Simulation summary

Compound & Symmetry & Theory & Remark & Result \\
\hline
In$_{2}$Ru$_{2}$LaB & #123 & r2SCAN & - & average Bader volume per La atom 22.8 Å^3; average Bader volume per Ru atom 18.6 Å^3; average Bader volume per In atom 21.1 Å^3; average Bader volume per B atom 10.2 Å^3 \\
Ba2AuGa & P21/m & r2SCAN & - & unscreened Drude plasma energy 1.86 eV; lowest unscreened intraband plasma energy over electric-field directions 1.15 eV; lowest bulk plasmon energy 8.27 eV; −Re(ε)/Im(ε) at a wavelength of 633 nm 0.15; solar energy absorption of an opaque layer 48 %; luminous transmittance T$_{lum}$ for a 10 nm thin film 38 % \\
Pt$_{8}$Fe$_{2}$V & #12 & r2SCAN & - & resistivity × MFP, worst axis 19.7 ×10⁻¹⁶ Ω m²; transport spin polarisation 14 % \\
Rh$_{5}$Mo$_{3}$ & #38 & r2SCAN & metallic, and in good metals electrons carry most of the heat & Wiedemann–Franz electronic thermal conductivity at 300 K 24 W/(m·K); bulk modulus divided by modulus of rigidity 1.95; longitudinal acoustic velocity 6.47 km s⁻¹; shear-wave speed c$_{s}$ 3.57 km s⁻¹; average sound velocity 3.97 km s⁻¹; Debye temperature θ$_{D}$ 488 K; minimum lattice contribution to the thermal conductivity 1.3 W/(m·K) \\
PtBiBa$_{2}$O$_{6}$ & #225 & r2SCAN & - & average Bader volume per Ba atom 22.8 Å^3; average Bader volume per Bi atom 14.1 Å^3; average Bader volume per Pt atom 12.1 Å^3; average Bader volume per O atom 13.0 Å^3 \\
CaNiAs2O7 & P21/c & r2SCAN+U & - & average Bader volume per Ca atom 11.9 Å^3; average Bader volume per Ni atom 10.3 Å^3; average Bader volume per As atom 7.7 Å^3; average Bader volume per O atom 14.9 Å^3 \\
C$_{16}$H$_{18}$Cu$_{3}$N$_{2}$O$_{18}$P$_{4}$ & #2 & HSE06 & - & calculated band-gap energy 4.0 eV \\
Zn$_{2}$Au$_{2}$CaBa & #164 & r2SCAN & - & DOS at E$_{F}$ with SOC 0.54 per eV per atom \\
Ag$_{2}$La & #74 & r2SCAN & - & C$_{abs}$/V of a small sphere in water (400–700 nm) 33 μm²/μm³; C$_{abs}$/V of a small sphere in water (700–1350 nm) 4.3 μm²/μm³ \\
AuY$_{8}$Sb$_{3}$Te$_{4}$ & #166 & r2SCAN+rVV10 & - & Sb 5p electron count per atom (filled states) 3.9; DOS-weighted average of E − E$_{F}$ over occupied Sb 5p states -2.84 eV; Te 5s electron count per atom (filled states) 1.6; DOS-weighted average of E − E$_{F}$ over occupied Te 5s states -12.45 eV; Te 5p electron count per atom (filled states) 4.6; DOS-weighted average of E − E$_{F}$ over occupied Te 5p states -4.08 eV \\
GeWO$_{4}$ & #15 & r2SCAN+U & - & m*$_{DOS}$ (electrons) 6.3 m0; conduction-band effective DOS at 300 K 4e+20 per cm³; energy distance from the lowest conduction band to the next 0.28 eV; hole effective mass m$_{p}$* 0.78 m0; density of states effective mass of holes 1.1 m0; N$_{V}$ (300 K) 2.9e+19 per cm³ \\
CuHoGe & #186 & r2SCAN & - & compression modulus 97 GPa \\
Tl2Ag2PdO6 & C2/m & r2SCAN & - & m$_{h}$* at 4° from [101] 1.6 m0; hole eff. mass (b direction) 2.2 m0; effective mass of holes in the [10$\bar{1}$] direction 4.5 m0 \\
RbHgCdBr5 & C2/c & r2SCAN+rVV10 & - & volume per atom 34 Å^3/atom \\
BeLiRbF$_{4}$ & #173 & HSE06 & - & calculated band-gap energy 9.2 eV \\
NaAgTc2O8 & P-3m1 & r2SCAN+SOC & - & band gap E$_{g}$ including spin-orbit coupling (r2SCAN) 2.27 eV \\